DFT results

orthorhombic AmBrCl (Pnma); r2SCAN+rVV10; site moments (Am) 6.58 μB
tetragonal MnCoGe₄ (I4/m); r2SCAN; site moments (Co) 0.79 μB
monoclinic Na₂CePuBr₈ (P2/m); r2SCAN+U; site moments (Ce) 1.01 μB; site moments (Pu) 4.80 μB
tetragonal FeCo₂AuN (P4/mmm); r2SCAN; site moments (Fe) 2.71 μB; site moments (Co) 1.54 μB; site moments (Au) 0.08 μB; site moments (N) 0.07 μB
rhombohedral Gd₃CmZr₄O₁₄ (R3̄m); r2SCAN; site moments (Gd) 6.86 μB; site moments (Cm) -6.40 μB
orthorhombic Co₆Ni₅Rh (Cmmm); r2SCAN; site moments (Rh) 0.81 μB
tetragonal Ba₂CoRhO₆ (I4/mmm); r2SCAN+U; site moments (Co) 2.85 μB; site moments (Rh) 1.02 μB
tetragonal Ce₂NiO₂Se₂ (P4̄m2); r2SCAN; site moments (Ce) 0.55 μB; site moments (Ni) -0.80 μB; site moments (Se) -0.09 μB
tetragonal Cs₃MnCl₇ (P4/mbm); r2SCAN+U+rVV10; site moments (Mn) 3.15 μB
Na4Pu3SbS8 (R-3m); r2SCAN; site moments (Pu) 4.74 μB
LaYAgZn (P4mm); r2SCAN; site moments (La) 0.09 μB
orthorhombic Sr₂Pd₂In (Immm); r2SCAN; site moments (Pd) 0.04 μB; site moments (In) 0.04 μB
orthorhombic Cs₃WBr₈ (Cmc2₁); r2SCAN+U+rVV10; site moments (W) 1.34 μB
tetragonal CrNiRh₄Ga₂ (P4/mmm); r2SCAN; site moments (Cr) 2.65 μB; site moments (Ni) 1.10 μB; site moments (Rh) 0.26 μB
Mn2IrPt5 (Pbam); r2SCAN; site moments (Mn) 3.99 μB
Np2O4F (R-3m); r2SCAN; site moments (Np) 2.29 μB